{"compound": "Nb3C3Sb", "space_group": "R3m, #160", "method": "r2SCAN", "ρ [g/cm3]": 8.04, "energy relative to competing phases [meV atom⁻¹]": 365, "atomization energy per atom [eV per atom]": 6.57, "DOS(EF) [per eV per atom]": 0.33}